At the r2SCAN meta-GGA level, the Mg3Pd(10-10) surface (P63/mmc, No. 194) shows a surface energy of 0.97 J/m2.
According to r2SCAN meta-GGA, the YRh5(11-20) surface (P6/mmm, No. 191) has a surface energy of 2.01 J/m2.
According to r2SCAN meta-GGA, the Ga2Al4O9(0001) surface (P-3c1, No. 165) has a surface energy of 1.52 J/m2.
At the r²SCAN+rVV10 level, the CuGaTeS(20-1) surface (Cc, No. 9) shows a surface energy of 0.56 J/m2.
According to r²SCAN+rVV10, the full-Heusler Sr2AuBi(321) surface has a surface energy of 0.71 J/m2.
According to r2SCAN meta-GGA, the MnCoP(101) surface (Pnma, No. 62) has a surface energy of 1.75 J/m2.
At the r2SCAN meta-GGA level, the (20-21) surface of Zr2Co12P7 (P-6) shows a surface energy of 2.09 J/m2.
At the r²SCAN+rVV10 level, the V5Cr(151) surface (Cmmm, No. 65) shows a surface energy of 3.05 J/m2.
According to r2SCAN meta-GGA, the K2BaSnTe4(100) surface (I-42m, No. 121) has a surface energy of 0.24 J/m2.
According to r2SCAN meta-GGA, the Ta2GaSb3(101) surface (P-4m2, No. 115) has a surface energy of 1.27 J/m2.
At the r2SCAN meta-GGA level, the (0001) surface of Au4Cd10As (R3m) (remark: perhaps lowered by a distortion) shows a surface energy of 0.46 J/m2.
At the r2SCAN meta-GGA level, the (10-11) surface of Sc2Cu17 (R-3m) shows a surface energy of 1.56 J/m2.
According to r²SCAN+U, the (11-20) surface of Sr2Mo3O8 (P63mc) has a surface energy of 0.75 J/m2.
According to r2SCAN meta-GGA, the CdBeO2(101) surface (I-42d, No. 122) has a surface energy of 1.35 J/m2.
According to r2SCAN meta-GGA, the Mg3WN4(110) surface (Pmn21, No. 31) has a surface energy of 1.28 J/m2.
According to r²SCAN+rVV10, the HoAlGe(001) surface (Cmcm, No. 63) has a surface energy of 1.39 J/m2.
According to r2SCAN meta-GGA, the Y2SiP(111) surface (Cmcm, No. 63) has a surface energy of 0.94 J/m2.
According to r2SCAN meta-GGA, the (11-21) surface of LuHgIn (P-62m) has a surface energy of 0.84 J/m2.
At the r2SCAN meta-GGA level, the (101) surface of AgCuHgSiTe4 (I-4) shows a surface energy of 0.29 J/m2.
According to r²SCAN+rVV10, the CdInAsS(01-15) surface (R3m, No. 160) (remark: may be polar) has a surface energy of 0.84 J/m2.
According to r2SCAN meta-GGA, the (0001) surface of HfSn2 (P6222) has a surface energy of 1.30 J/m2.
At the r2SCAN meta-GGA level, the HfFe6Ge6(10-11) surface (P6/mmm, No. 191) shows a surface energy of 1.42 J/m2.
According to r2SCAN meta-GGA, the La2NiRhO6(10-2) surface (P21/c, No. 14) has a surface energy of 1.38 J/m2.
At the r2SCAN meta-GGA level, the MnFeSi2(100) surface (P21, No. 4) shows a surface energy of 1.94 J/m2.